Fe2PtNi2 (I4mm) | rSCAN | theoretical electronic band gap: 0.00 eV
germanium(II) fluoride (P2_12_12_1) | HSE06@PBE | theoretical electronic band gap: 5.17 eV
Ni3Cu3Sn2 (Pmm2), +0.5% uniaxial strain along [001] | DFT (PBEsol) | theoretical electronic band gap: 0.00 eV
Cs2GeI6 (Fm-3m), -3.6% uniaxial strain along [110] | PW91 | theoretical electronic band gap: 0.00 eV